Al₃YN₄ (space group P3m1)
functional: SevenNet-0 (machine-learned potential)
volume: 12 Å³ per atom

Ga₂Fe₃Nb₃C₂ (space group P4̄m2)
functional: MACE-MPA-0 (machine-learned potential)
minimum optical phonon frequency ω_min at the Γ point (imaginary modes negative): 78.88 1/cm